DFT results

Task: estimate the r²SCAN on HSE06 geometries result for a Mn substitutional on Ga paired with an In substitutional on Ga (MnGa–InGa) in wurtzite GaN (P6_3mc, #186) (charge +1, spin 3/2, about C1 symmetry, nucleus: Ga with 4 N at 1.92 to 1.95 Å, 3.26 Å from the atom with the most spin) (remark: the isotropic part lacks core polarization; in a test radical the isotropic part was over 25% off the all-electron value).
Answer: isotropic hyperfine parameter a(⁶⁹Ga) 31.0 MHz and Ga-69 dipolar hyperfine constant A_dip (A∥ = A_iso + 2A_dip) 2.21 MHz